Y5Sc3Sb8 (space group R-3m)
functional: DFT-PBEsol
ΔEf: -1.10 eV atom⁻¹

GaAlBSb3 (space group Cm)
functional: DFT (LDA)
remark: doubtful: it includes the strain energy of another functional's geometry
ΔEf: 0.13 eV atom⁻¹

MnPtNi2 (space group P4/mmm)
functional: SevenNet-l3i5 (machine-learned potential)
ΔEf: -0.21 eV atom⁻¹

Fe3Ni (space group P4/mmm)
functional: DFT-PBEsol
ΔEf: 0.05 eV atom⁻¹